DFT results

Within r²SCAN+rVV10, intermetallic Pb3Sn (Pm-3m) is found to have an average volume per atom of 30 Å3/atom. Within PBEsol+U, beta-NaFeO2 is found to have a maximum electromechanical coupling coefficient k_t² of 5.5 %, a highest longitudinal piezoelectric charge constant of 12.4 pC/N, a largest e33 over all crystal orientations of 0.67 C/m², a maximum effective transverse piezoelectric coefficient e31,f of 0.78 C/m², a g33,max of 143.8 mV m/N and a largest ratio of the squared effective piezoelectric coefficient e31,f to the absolute permittivity of 7.7 GPa. Si8BC8P (P3m1) was studied in r²SCAN+rVV10, where its vertical energy spacing from the valence band edge to the next band below equals 0.00 eV, its minimum splitting between the top two valence bands near the VBM equals 0.00 eV and its magnitude of the exchange splitting of the valence band edge equals 0.00 eV. the lithium indium silicide LiInSi (P63mc) was studied in r²SCAN+rVV10, where its bulk modulus B equals 55 GPa.